First-principles data

the study of a defect (r²SCAN, against HSE06's band edges) gives the point defect S_{i} in lutetium hafnium oxide (Lu2Hf2O7) [#12] an E_form (mid-gap Fermi level, growth conditions favoring the defect) of 1.70 eV and an interstitial formation energy at mid-gap (elemental reference) of 1.70 eV.
the study of a defect (r²SCAN, against HSE06's band edges) gives the point defect Al_{i} in magnesium zirconium oxide (Mg2ZrO4) [#12] an E_form (mid-gap Fermi level, growth conditions favoring the defect) of -1.33 eV and an interstitial formation energy at mid-gap (elemental reference) of -1.88 eV.
the study of a defect (r²SCAN, against HSE06's band edges) predicts that the point defect Ge_{Ta} in calcium tantalum oxide (CaTa4O11) [#182] has an E_form (mid-gap Fermi level, growth conditions favoring the defect) of 0.61 eV.
the study of a defect (r²SCAN, against HSE06's band edges) gives the point defect Na_{Cd} in CdZnSi2P4 [#82] an E_form (mid-gap Fermi level, growth conditions favoring the defect) of 1.16 eV.
the study of a defect (r²SCAN+rVV10, against HSE06's band edges) predicts that the point defect Ag_{Cd} in cadmium zinc telluride (Cd3ZnTe4) [#121] has an E_form (mid-gap Fermi level, growth conditions favoring the defect) of 0.16 eV and a defect formation energy E_f (most stable site, EF at mid-gap, growth conditions favoring the defect) of 0.16 eV.
the study of a defect (r²SCAN, against HSE06's band edges, with one trapped carrier's self-interaction removed) predicts that the point defect Sr_{Sc} in scandium titanium oxide (Sc2Ti2O7) [#12] has an E_form (mid-gap Fermi level, growth conditions favoring the defect) of 1.33 eV and a defect formation energy E_f (most stable site, EF at mid-gap, growth conditions favoring the defect) of 1.33 eV.
the study of a defect (r²SCAN, against HSE06's band edges) gives the point defect Co_{i} in AgCuCdGeSe4 [#82] an E_form (mid-gap Fermi level, growth conditions favoring the defect) of 1.74 eV and an interstitial formation energy at mid-gap (elemental reference) of 1.18 eV.
the study of a defect (r²SCAN+rVV10, against HSE06's band edges, with one trapped carrier's self-interaction removed) gives the point defect Ag_{Mg} in magnesium telluride (MgTe) [#216] an E_form (mid-gap Fermi level, growth conditions favoring the defect) of 0.27 eV.